r²SCAN, with independent particles predicts that intermetallic Ca3Ga3Al in C2/m has a film's extinction coefficient k at 193 nm of 1.91 and a film's refractive index n at 193 nm of 1.04.
r²SCAN, with independent particles predicts that intermetallic Pr3Rh2Sn7 in Cmmm has a film's extinction coefficient k at 193 nm of 2.29 and a film's refractive index n at 193 nm of 1.20.
r²SCAN, with independent particles gives La2Pd12As7 in P-3 a film's extinction coefficient k at 193 nm of 1.79 and a film's refractive index n at 193 nm of 1.79.
r²SCAN+rVV10, with independent particles predicts that titanium carbide (Ti2C) in Fd-3m has a film's extinction coefficient k at 193 nm of 2.44 and a film's refractive index n at 193 nm of 1.84.